1. corundum (Al₂O₃), Nb_Al center, charge state +2, free-carrier scattering neglected, defect concentration 1 × 10²⁰ cm⁻³, directionally averaged: HSE06 (partly with r2SCAN force constants) + T-matrix and Boltzmann transport (remark: the same calculation in r2SCAN missed its lab check on dopants that give free carriers; the defect's scattering is probably a little low; may not be converged in the phonon mesh) 300 K lattice thermal conductivity with phonon MFPs boundary-limited to 20 nm 10.3 W/m·K, 300 K lattice thermal conductivity with phonon MFPs boundary-limited to 100 nm 15.6 W/m·K, 300 K lattice thermal conductivity with phonon MFPs boundary-limited to 1000 nm 22.3 W/m·K
2. 4H-SiC, Mo_C center, 4H structure, orientationally averaged, 1×10²⁰ neutral defects per cm³, molybdenum relaxed away from the hexagonal carbon site, resembling an interstitial-vacancy complex: PBEsol (partly with r2SCAN force constants) + T-matrix and Boltzmann transport (remark: the same calculation in r2SCAN missed its lab check; from a small supercell, whose images affect the defect strongly) lattice thermal conductivity at 300 K with defect scattering from the mass difference only 165 W/m·K, lattice thermal conductivity at 300 K with defect scattering from force-constant changes only 202 W/m·K
3. cubic BN [F4̄3m], Pᵢ center, q = +3, without phonon-carrier scattering: PBEsol (partly with r2SCAN force constants) + T-matrix and Boltzmann transport (remark: the same calculation in r2SCAN missed its lab check on dopants that give free carriers; the defect's scattering is probably a little low; from a small supercell, whose images affect the defect strongly) phononic thermal conductivity at 300 K with 1 × 10¹⁷ defects per cubic centimeter 865 W/m·K, lattice thermal conductivity at 300 K for a defect concentration of 1 × 10¹⁸ cm⁻³ 834 W/m·K, lattice thermal conductivity (LTC) with 1 × 10^19 defects/cm^3 at T = 300 K 650 W/m·K, lattice thermal conductivity (LTC) with 1 × 10^20 defects/cm^3 at T = 300 K 305 W/m·K, κph (T = 300 K, n_def = 1 × 10²¹ cm⁻³) 108 W/m·K
4. MgO [Fm-3m], Bi on Mg's site, charge +1, no free-carrier scattering: HSE06 (partly with r2SCAN force constants) + T-matrix and Boltzmann transport (remark: the same calculation in r2SCAN missed its lab check on dopants that give free carriers; the defect's scattering is probably a little low) phononic thermal conductivity at 300 K with 1 × 10¹⁷ defects per cubic centimeter 54.8 W/m·K, lattice thermal conductivity at 300 K for a defect concentration of 1 × 10¹⁸ cm⁻³ 54.2 W/m·K, lattice thermal conductivity (LTC) with 1 × 10^19 defects/cm^3 at T = 300 K 49.8 W/m·K, lattice thermal conductivity (LTC) with 1 × 10^20 defects/cm^3 at T = 300 K 32.8 W/m·K, κph (T = 300 K, n_def = 1 × 10²¹ cm⁻³) 11.2 W/m·K
5. GaN, Bi_Ga center, charge q = 0, n_def = 1×10²⁰ cm⁻³: HSE06 (partly with r2SCAN force constants) + T-matrix and Boltzmann transport (remark: the same calculation in r2SCAN missed its lab check) in-plane (⊥ c) lattice thermal conductivity at 300 K 79.2 W/m·K, lattice contribution to the thermal conductivity in the c direction at 300 K 75.6 W/m·K
6. Ge, W_Ge center, defect conc. 1E20/cm³, zero charge, 2 unpaired e⁻: PBEsol (partly with r2SCAN force constants) + T-matrix and Boltzmann transport (remark: the same calculation in r2SCAN missed its lab check; leaves out scattering by the defect's spin or reorientation; from a small supercell, whose images affect the defect strongly; the host's gap nearly or wholly closes in this functional) lattice thermal conductivity at 300 K with defect scattering from the mass difference only 35.3 W/m·K, lattice thermal conductivity at 300 K with defect scattering from force-constant changes only 33.1 W/m·K
7. Si, I_Si center, q = +1, without phonon-carrier scattering: r2SCAN + T-matrix and Boltzmann transport (remark: this method missed its lab check on dopants that give free carriers; rough, as it's largely extrapolated to long waves; rough, as its electronic state depends on the k-points) κph (T = 300 K, n_def = 1 × 10²¹ cm⁻³) 17.2 W/m·K
8. diamond (C), W_C center, charge q = 0, 2S = 2: r2SCAN + T-matrix and Boltzmann transport (remark: this method missed its lab check; leaves out scattering by the defect's spin or reorientation) phononic thermal conductivity at 300 K with 1 × 10¹⁷ defects per cubic centimeter 2320 W/m·K, lattice thermal conductivity at 300 K for a defect concentration of 1 × 10¹⁸ cm⁻³ 2150 W/m·K, lattice thermal conductivity (LTC) with 1 × 10^19 defects/cm^3 at T = 300 K 1370 W/m·K, lattice thermal conductivity (LTC) with 1 × 10^20 defects/cm^3 at T = 300 K 398 W/m·K
9. zinc-blende AlP [F4̄3m], Ge_Al center, defect charge +1, concentration 1e20 cm⁻³, carrier-phonon scattering not included: r2SCAN + T-matrix and Boltzmann transport (remark: this method missed its lab check on dopants that give free carriers; the defect's scattering is probably a little low) 300 K lattice thermal conductivity with phonon MFPs boundary-limited to 20 nm 12.1 W/m·K, 300 K lattice thermal conductivity with phonon MFPs boundary-limited to 100 nm 26.0 W/m·K, 300 K lattice thermal conductivity with phonon MFPs boundary-limited to 1000 nm 45.2 W/m·K
10. wurtzite AlN [P63mc], Ca on Al's site, charge -1, no free-carrier scattering, 1e20 defects/cm³, averaged over directions: HSE06 (partly with r2SCAN force constants) + T-matrix and Boltzmann transport (remark: the same calculation in r2SCAN missed its lab check on dopants that give free carriers; the defect's scattering is probably a little low) lattice thermal conductivity at 300 K with defect scattering from force-constant changes only 176 W/m·K
11. c-BAs, Siᵢ center, q = +2, without phonon-carrier scattering: r2SCAN + T-matrix and Boltzmann transport (remark: this method missed its lab check on dopants that give free carriers) phononic thermal conductivity at 300 K with 1 × 10¹⁷ defects per cubic centimeter 1400 W/m·K, lattice thermal conductivity at 300 K for a defect concentration of 1 × 10¹⁸ cm⁻³ 1070 W/m·K, lattice thermal conductivity (LTC) with 1 × 10^19 defects/cm^3 at T = 300 K 412 W/m·K, lattice thermal conductivity (LTC) with 1 × 10^20 defects/cm^3 at T = 300 K 134 W/m·K, κph (T = 300 K, n_def = 1 × 10²¹ cm⁻³) 63.8 W/m·K
12. bromellite (BeO), H_O center, 1E20 defects/cm3 of charge -1, H shifted off its lattice site (interstitial-like, adjacent vacancy), no phonon scattering by carriers, direction-averaged: r2SCAN + T-matrix and Boltzmann transport (remark: this method missed its lab check on dopants that give free carriers; the defect's scattering is probably a little low) 300 K lattice thermal conductivity with phonon MFPs boundary-limited to 20 nm 40.0 W/m·K, 300 K lattice thermal conductivity with phonon MFPs boundary-limited to 100 nm 78.5 W/m·K, 300 K lattice thermal conductivity with phonon MFPs boundary-limited to 1000 nm 120 W/m·K
13. α-Ga₂O₃, Ta_Ga center, charge state +2, free-carrier scattering neglected, directionally averaged: r2SCAN + T-matrix and Boltzmann transport (remark: this method missed its lab check on dopants that give free carriers; the defect's scattering is probably a little low) phononic thermal conductivity at 300 K with 1 × 10¹⁷ defects per cubic centimeter 16.3 W/m·K, lattice thermal conductivity at 300 K for a defect concentration of 1 × 10¹⁸ cm⁻³ 16.3 W/m·K, lattice thermal conductivity (LTC) with 1 × 10^19 defects/cm^3 at T = 300 K 15.8 W/m·K, lattice thermal conductivity (LTC) with 1 × 10^20 defects/cm^3 at T = 300 K 13.1 W/m·K, κph (T = 300 K, n_def = 1 × 10²¹ cm⁻³) 7.49 W/m·K
14. zinc-blende InAs [F-43m], F on As's site, neutral, F relaxed off the site, like an interstitial beside a vacancy, 1e20 defects/cm³: HSE06 (partly with r2SCAN force constants) + T-matrix and Boltzmann transport (remark: the same calculation in r2SCAN missed its lab check; rough, as a distortion around the defect is nearly unstable) 300 K lattice thermal conductivity with phonon MFPs boundary-limited to 20 nm 2.34 W/m·K, 300 K lattice thermal conductivity with phonon MFPs boundary-limited to 100 nm 3.92 W/m·K, 300 K lattice thermal conductivity with phonon MFPs boundary-limited to 1000 nm 6.35 W/m·K
15. ZnO, N_O center, charge state -1, free-carrier scattering neglected, defect concentration 1 × 10²⁰ cm⁻³, directionally averaged: PBEsol (partly with r2SCAN force constants) + T-matrix and Boltzmann transport (remark: the same calculation in r2SCAN missed its lab check on dopants that give free carriers; the defect's scattering is probably a little low) 300 K lattice thermal conductivity with phonon MFPs boundary-limited to 20 nm 9.94 W/m·K, 300 K lattice thermal conductivity with phonon MFPs boundary-limited to 100 nm 19.7 W/m·K, 300 K lattice thermal conductivity with phonon MFPs boundary-limited to 1000 nm 32.8 W/m·K
16. AlAs, O_As center, 1×10²⁰ cm⁻³ defects in the -1 charge state, O displaced from the lattice site on relaxation, without phonon–carrier scattering: PBEsol (partly with r2SCAN force constants) + T-matrix and Boltzmann transport (remark: the same calculation in r2SCAN missed its lab check on dopants that give free carriers) lattice thermal conductivity at 300 K with defect scattering from the mass difference only 48.0 W/m·K
17. rhombohedral ZnInGaO₄ [R3m], As_Zn center, orientationally averaged, ordered configuration, 1×10²⁰ cm⁻³ defects in the +1 charge state, without scattering by free carriers: HSE06 (partly with r2SCAN force constants) + T-matrix and Boltzmann transport (remark: the same calculation in r2SCAN missed its lab check on dopants that give free carriers; the defect's scattering is probably a little low; the real, disordered material conducts heat much less well) lattice thermal conductivity at 300 K with defect scattering from force-constant changes only 16.8 W/m·K
18. cassiterite (SnO₂), Mo_Sn center, charge state +2, free-carrier scattering neglected, defect concentration 1 × 10²⁰ cm⁻³, directionally averaged: HSE06 (partly with r2SCAN force constants) + T-matrix and Boltzmann transport (remark: the same calculation in r2SCAN missed its lab check on dopants that give free carriers; the defect's scattering is probably a little low; the change in the bonds probably reaches beyond the atoms calculated) 300 K lattice thermal conductivity with phonon MFPs boundary-limited to 20 nm 10.0 W/m·K, 300 K lattice thermal conductivity with phonon MFPs boundary-limited to 100 nm 17.1 W/m·K, 300 K lattice thermal conductivity with phonon MFPs boundary-limited to 1000 nm 25.6 W/m·K
19. bixbyite In₂O₃ [Ia3̄], Mg_In center, In site with C2 symmetry, charge state +1, free-carrier scattering neglected: HSE06 (partly with r2SCAN force constants) + T-matrix and Boltzmann transport (remark: the same calculation in r2SCAN missed its lab check on dopants that give free carriers; the defect's scattering is probably a little low) phononic thermal conductivity at 300 K with 1 × 10¹⁷ defects per cubic centimeter 12.8 W/m·K, lattice thermal conductivity at 300 K for a defect concentration of 1 × 10¹⁸ cm⁻³ 12.7 W/m·K, lattice thermal conductivity (LTC) with 1 × 10^19 defects/cm^3 at T = 300 K 12.5 W/m·K, lattice thermal conductivity (LTC) with 1 × 10^20 defects/cm^3 at T = 300 K 11.2 W/m·K, κph (T = 300 K, n_def = 1 × 10²¹ cm⁻³) 7.10 W/m·K
20. GaSb, H_Sb center, charge state -2, off-site H (interstitial–vacancy-like), free-carrier scattering neglected, defect concentration 1×10²⁰ cm⁻³: PBEsol (partly with r2SCAN force constants) + T-matrix and Boltzmann transport (remark: the same calculation in r2SCAN missed its lab check on dopants that give free carriers; the defect's scattering is probably a little low; from a small supercell, whose images affect the defect strongly; the host's gap nearly or wholly closes in this functional; rough, as an atom is too loosely held to be harmonic) lattice thermal conductivity at 300 K with defect scattering from force-constant changes only 5.93 W/m·K
21. argutite (GeO₂), Sb_Ge center, charge state +1, free-carrier scattering neglected, directionally averaged: PBEsol (partly with r2SCAN force constants) + T-matrix and Boltzmann transport (remark: the same calculation in r2SCAN missed its lab check on dopants that give free carriers; the defect's scattering is probably a little low) phononic thermal conductivity at 300 K with 1 × 10¹⁷ defects per cubic centimeter 44.9 W/m·K, lattice thermal conductivity at 300 K for a defect concentration of 1 × 10¹⁸ cm⁻³ 44.9 W/m·K, lattice thermal conductivity (LTC) with 1 × 10^19 defects/cm^3 at T = 300 K 44.4 W/m·K, lattice thermal conductivity (LTC) with 1 × 10^20 defects/cm^3 at T = 300 K 40.8 W/m·K, κph (T = 300 K, n_def = 1 × 10²¹ cm⁻³) 27.4 W/m·K
22. GaAs, Sb_Ga center, charge q = 0, n_def = 1×10²⁰ cm⁻³: HSE06 (partly with r2SCAN force constants) + T-matrix and Boltzmann transport (remark: the same calculation in r2SCAN missed its lab check; rough, as its electronic state depends on the k-points; the force constants are rough) 300 K lattice thermal conductivity with phonon MFPs boundary-limited to 20 nm 5.35 W/m·K, 300 K lattice thermal conductivity with phonon MFPs boundary-limited to 100 nm 9.25 W/m·K, 300 K lattice thermal conductivity with phonon MFPs boundary-limited to 1000 nm 12.6 W/m·K
23. InP, Sn_In center, q = +1, without phonon-carrier scattering: PBEsol (partly with r2SCAN force constants) + T-matrix and Boltzmann transport (remark: the same calculation in r2SCAN missed its lab check on dopants that give free carriers; the defect's scattering is probably a little low) phononic thermal conductivity at 300 K with 1 × 10¹⁷ defects per cubic centimeter 51.1 W/m·K, lattice thermal conductivity at 300 K for a defect concentration of 1 × 10¹⁸ cm⁻³ 51.0 W/m·K, lattice thermal conductivity (LTC) with 1 × 10^19 defects/cm^3 at T = 300 K 49.9 W/m·K, lattice thermal conductivity (LTC) with 1 × 10^20 defects/cm^3 at T = 300 K 42.2 W/m·K, κph (T = 300 K, n_def = 1 × 10²¹ cm⁻³) 24.6 W/m·K
24. zinc-blende Ge₀.₅Si₀.₅, Nᵢ center, modeled as ordered, q = -1 defects at 1E20/cm³, no phonon scattering by electrons or holes: r2SCAN + T-matrix and Boltzmann transport (remark: this method missed its lab check on dopants that give free carriers; the real, disordered material conducts heat much less well) 300 K lattice thermal conductivity with phonon MFPs boundary-limited to 20 nm 7.77 W/m·K, 300 K lattice thermal conductivity with phonon MFPs boundary-limited to 100 nm 15.9 W/m·K, 300 K lattice thermal conductivity with phonon MFPs boundary-limited to 1000 nm 28.9 W/m·K